First-principles data

optB86b-vdW gives NbCoSi2 in No. 129 a density of states within about 0.2 eV of the Fermi level of 0.517 states/eV per atom.
DFT (PBEsol) predicts that K2ThSnSeS3 in No. 6 has a shear modulus (Hill average) of 21.88 GPa, a Young's modulus (Hill average) of 55.13 GPa, a highest zone-centre vibration of the computed cell of 275.2 cm⁻¹, an energy of mixing from K2ThSnSe4 and K2ThSnS4 in the P2/m structure of 9.416 meV/atom, a Poisson's ratio (Hill average) of 0.260 and a longitudinal speed of sound in a polycrystal of 3.886 km/s.
DFT (PBEsol) gives Cu6TeSe6 in R-3m a bulk modulus of 46 GPa.
WC gives rock-salt calcium telluride in No. 225 (biaxial ε_∥ = +1.5%, (110) plane) a calculated smallest direct gap of 2.464 eV.
DFT (PBEsol) gives WRh2 in No. 63 a lowest optical phonon at the zone centre (negative if imaginary) of 139.4 cm⁻¹, an electron-phonon coupling constant λ of 0.439 and an electrons' mean free path at 300 K of 4.814 nm.
DFT (PBEsol) gives ordered LaCoSn0.5Si0.5 in No. 99 (remark: doubtful: it relaxed to a cell whose proportions differ from the given one's by over 8%) a net moment of 0.1 μB per atom.
vdW-DF2 gives In2GaTe3 in No. 164 (biaxial ε_∥ = -1%, (0001) plane) (remark: doubtful) an energy relative to the unstrained cell of 0.992 meV/atom.
r2SCAN meta-GGA predicts that B3 zinc(II) oxide (under +1.12% shear between [001] and [110]) has an energy relative to the unstrained cell of 0.334 meV/atom and a shear stress of 0.800 GPa.
MACE-MPA-0 (machine-learned potential) predicts that Y6As2PSb3 in No. 12 has a shear modulus (Hill average) of 42.73 GPa, a Young's modulus (Hill average) of 105.7 GPa, a Poisson's ratio (Hill average) of 0.237, a longitudinal speed of sound in a polycrystal of 4.728 km/s, a transverse speed of sound in a polycrystal of 2.777 km/s and an elastic Debye temperature of 305.6 K.
Hartree-Fock gives K2AgIrCl6 in P-3m1 a volume of 34 Å³ per atom.
HSE06 hybrid DFT predicts that W2RuPt in No. 47 has a density of states within about 0.2 eV of the Fermi level of 0.392 states/eV per atom and a mean Fermi velocity of 7.122 10⁵ m/s.
SCAN predicts that TiSi2C3 in P3m1 has a hole mass (harmonic mean over directions) of 0.771 m_e.
r2SCAN+D3(BJ) predicts that BTe in No. 42 (keeping the BSe lattice) has a mean distance to the nearest neighbour of 1.912 Å and a mean distance from the Te site to its 3 nearest neighbours of 2.166 Å.
r2SCAN meta-GGA gives B3P2Sb in No. 44 (at a pressure of 6 GPa) a lattice constant a of 3.316 Å, a lattice constant b of 9.968 Å, a lattice constant c of 4.721 Å, a density of 4.600 g/cm³, a mean distance to the nearest neighbour of 1.975 Å and a shortest distance from B to its first shell of neighbours of 1.928 Å.
DFT (PBEsol) gives HfFeIrZn in No. 216 (keeping the TiFeIrZn lattice) a net moment of 0.2 μB per atom.
r2SCAN meta-GGA gives ordered PbS0.25Se0.5Te0.25 in No. 160 (at a pressure of 3 GPa) a lowest optical phonon at the zone centre (negative if imaginary) of 39.51 cm⁻¹.
HSE06 hybrid DFT predicts that YZr2N3 in I4/mmm (-1% biaxial strain in the (001) plane) (remark: without LO-TO splitting) has a top optical phonon of 513 cm⁻¹.
r2SCAN meta-GGA gives BaSbO3 in No. 148 (biaxially strained by -2.25% in the (11-20) plane, cell otherwise fixed) a lowest optical phonon at the zone centre (negative if imaginary) of 48.93 cm⁻¹.
HSE06 hybrid DFT gives Ag2MgGeTe4 in No. 121 (keeping the K2MgGeTe4 lattice) a calculated smallest direct gap of 0.750 eV.
DFT (PBEsol) gives AgAuCuTaTe4 in No. 16 an energy of formation of -0.2 eV per atom.
EAM (force field) gives Ti2TaW3 in Cmmm a lowest optical phonon at the zone centre (negative if imaginary) of 86.24 cm⁻¹.
DFT (PBEsol) predicts that CaPdLiZn in R3m has a lowest optical phonon at the zone centre (negative if imaginary) of 81.70 cm⁻¹, a resistivity from phonons at 300 K (in the basal plane) of 17.74 μΩ cm, a resistivity from phonons at 300 K (along c) of 28.48 μΩ cm, an electron-phonon coupling constant λ of 0.508 and an electrons' mean free path at 300 K of 6.338 nm.
DFT-LDA gives ReSTe in No. 187 a density of states within about 0.2 eV of the Fermi level of 0.888 states/eV per atom.
PET-MAD-S 1.6 (machine-learned potential) predicts that Mg5Zn in No. 155 has a volume of 21 Å³ per atom.